DFT results

crystal  symmetry  theory  remark  formation energy [eV/atom]
ordered Mg0.25Hg0.75Te  No. 215  PET-OMAD-S (machine-learned potential)  -  -0.30
ordered Mg0.75Zn0.25Se  No. 123  LAK  -  -1.11
Cs4H4TeSSe2  No. 8  optB88-vdW  doubtful: it relaxed to a cell whose proportions differ from the given one's by over 8%  -0.77
La2AsTe  P4/mmm  WC  -  -1.57
SrLuAgSe3  No. 12  r2SCAN  -  -1.70
B5N3AsP  No. 38  BEEF-vdW  doubtful: it includes the strain energy of another functional's geometry  -0.34
Zr6PtSb2  No. 189  LAK  -  -0.78
Ir4Ga3Zn  No. 123  PET-OMat-S (machine-learned potential)  -  -0.37
Cr2PtAu5  No. 139  rVV10  doubtful: it includes the strain energy of another functional's geometry  0.09
Pb3HgSTe3  No. 38  r2SCAN  -  -0.42
Ge2Pb5C  No. 25  PET-OMat-S (machine-learned potential)  -  0.43
NiAuCu2  No. 160  AM05  doubtful: it includes the strain energy of another functional's geometry  0.11
Ba2HfTiRh2P4  No. 21  LDA  doubtful: it includes the strain energy of another functional's geometry  -1.10
SrPbCu2P2  No. 164  HSE06  -  -0.48
V6InSb  No. 200  SOGGA11  -  -0.09
AgTaW2Mo4  P4/mmm  rSCAN  doubtful: it includes the strain energy of another functional's geometry  0.23